Calculated properties

We ran ωB97X-D3(BJ) on the gas-phase adduct of TiF<sub>4</sub> with H<sub>2</sub>O<sub>2</sub> preceding protonolysis to Ti(OOH)F<sub>3</sub> and HF (spin-zero state) and found that its Ti-F bond length (bond that breaks during the reaction) is 1.78 Å, its Ti-F Mayer bond order (bond broken by the reaction) is 0.85, its H-O bond length (bond that breaks during the reaction) is 0.98 Å, its H-O Mayer bond order (bond broken by the reaction) is 0.95, its Ti–O distance (bond formed in the reaction) is 2.33 Å and its Ti-O Mayer bond order (bond formed by the reaction) is 0.29.

We ran ωB97X-D3(BJ) on the complex of NbClF<sub>4</sub> with TiCl<sub>3</sub>F formed when NbF<sub>5</sub> and TiCl<sub>4</sub> exchange ligands in the gas phase (spin-zero state) and found that its Ti–F distance (bond formed in the reaction) is 1.93 Å and its Ti-F Mayer bond order (bond formed by the reaction) is 0.48.

We ran ωB97X-D3(BJ) on the gas-phase abstraction reaction of TiF<sub>4</sub> with SiH<sub>3</sub> to give TiF<sub>3</sub> and SiH<sub>3</sub>F and found that its first reactant's reacting Ti–F bond length is 1.74 Å, its Ti–F Mayer bond order in the first reactant (reacting bond) is 0.98 and its net charge on the Ti atom in reactant 1 by Hirshfeld partitioning is 0.84 e.

We ran ωB97X-D3(BJ) on the pre-reactive complex in the gas-phase reaction of TiF<sub>4</sub> with CH<sub>3</sub>CH(CH<sub>3</sub>)OH forming Ti(CH<sub>3</sub>CH(CH<sub>3</sub>)O)F<sub>3</sub> and HF (spin-zero state) and found that its Ti-F bond length (bond that breaks during the reaction) is 1.77 Å, its Ti-F Mayer bond order (bond broken by the reaction) is 0.90, its H-O bond length (bond that breaks during the reaction) is 0.97 Å, its H-O Mayer bond order (bond broken by the reaction) is 0.95, its Ti–O distance (bond formed in the reaction) is 2.22 Å and its Ti-O Mayer bond order (bond formed by the reaction) is 0.27.

When the transition state for the gas-phase protolysis reaction TiF<sub>4</sub> + HCOOH → Ti(HCOO)F<sub>3</sub> + HF (reaction path with spin multiplicity 1) is calculated with ωB97X-D3(BJ), the r(Ti–F) for the bond being broken is 2.30 Å, the MBO(Ti–F) for the breaking bond is 0.28, the r(H–O) for the bond being broken is 1.73 Å, the MBO(H–O) for the breaking bond is 0.07, the bond-forming Ti···O distance is 1.98 Å and the Mayer bond order between the bond-forming Ti and O atoms is 0.89.

When the TS of the ligand exchange TiF<sub>4</sub>(g) + BCl<sub>3</sub>(g) → TiClF<sub>3</sub>(g) + BCl<sub>2</sub>F(g) (reaction path with spin multiplicity 1) is calculated with ωB97X-D3(BJ), the r(Ti–F) for the bond being broken is 1.84 Å, the MBO(Ti–F) for the breaking bond is 0.65, the r(B–Cl) for the bond being broken is 1.83 Å, the MBO(B–Cl) for the breaking bond is 1.03, the bond-forming Ti···Cl distance is 2.72 Å and the Mayer bond order between the bond-forming Ti and Cl atoms is 0.34.

We ran ωB97X-D3(BJ) on the gas-phase adduct of TiF<sub>4</sub> with HCOOH preceding protonolysis to Ti(HCOO)F<sub>3</sub> and HF (spin-zero state) and found that its Ti-F bond length (bond that breaks during the reaction) is 1.82 Å, its Ti-F Mayer bond order (bond broken by the reaction) is 0.75, its H-O bond length (bond that breaks during the reaction) is 0.99 Å, its H-O Mayer bond order (bond broken by the reaction) is 0.91, its Ti–O distance (bond formed in the reaction) is 2.24 Å and its Ti-O Mayer bond order (bond formed by the reaction) is 0.29.

When the defect pair of titanium and off-center fluorine, each replacing one aluminum atom, in Al in Fm-3m (supercell with 108 lattice sites) is calculated with r²SCAN, the Ti–F distance in the lowest-energy configuration found is 3.52 Å.

When gaseous TiF4(NMe3) (name: tetrafluoro(trimethylamine)titanium) is calculated with ωB97X-D3(BJ), the center-to-ligand Ti-F separation is 1.773 Å, the R_Ti–N is 2.304 Å, the minimum bond angle θ(F–Ti–F) is 98 °, the largest ∠F–Ti–F is 118 °, the smallest ∠(F–Ti–N) is 82 ° and the maximum bond angle θ(F-Ti-N) is 180 °.

When gaseous TiF(OH)3 is calculated with PBE0-D3(BJ), the Ti-F bond distance, center to ligand is 1.770 Å, the Ti-O bond distance, center to ligand is 1.790 Å, the partial charge on the central Ti from IAO population analysis is 1.63 e and the Bader partial charge on the Ti centre is 2.39 e.

We ran ωB97X-D3(BJ) on the TS of the ligand exchange WF<sub>6</sub>(g) + TiCl<sub>4</sub>(g) → WClF<sub>5</sub>(g) + TiCl<sub>3</sub>F(g) (step 1 of 2 on the singlet surface) and found that its Ti–F distance (bond formed in the reaction) is 2.28 Å and its Ti-F Mayer bond order (bond formed by the reaction) is 0.18.